{"compound": "BaSr2CaSe4", "space_group": "P2/m", "method": "r²SCAN+rVV10", "mean Bader charge (Ba) [e]": 1.41, "mean Bader charge (Sr) [e]": 1.51, "mean Bader charge (Ca) [e]": 1.53, "mean Bader charge (Se) [e]": -1.49}
{"compound": "MgIrZnSi", "space_group": "P6_3mc", "method": "r²SCAN", "mean interband ε2 from 800 to 2500 nm": 8.7}
{"compound": "Rh3BiTe", "space_group": "Pmc2_1", "method": "r²SCAN", "mean Bader basin volume (Rh) [Å³]": 18.2, "mean Bader basin volume (Bi) [Å³]": 21.3, "mean Bader basin volume (Te) [Å³]": 24.8}
{"compound": "FrTl2In", "space_group": "P2_1/m", "method": "r²SCAN", "interband ε2 (0.5 eV)": 41, "interband ε2 (0.75 eV)": 37, "interband ε2 (1 eV)": 29, "interband ε2 (1.25 eV)": 19, "interband ε2 (1.5 eV)": 15, "interband ε2 (2 eV)": 17}